Calculated properties

cubic scandia, vacancy–hydrogen complex (V_Sc–Hᵢ), charge state -2, at the Sc site coordinated by 6 O at 2.08–2.16 Å | r2SCAN meta-GGA (remark: such values missed their lab check, which had only other elements) | initial-state Sc 2p binding-energy shift from the perfect crystal (one atom 3.7 Å from the defect's centre, the lower in value of 2 sorts there): -0.85 eV | initial-state Sc 2p binding-energy shift from the perfect crystal (one atom 3.7 Å from the defect's centre, the higher in value of 2 sorts there): -0.70 eV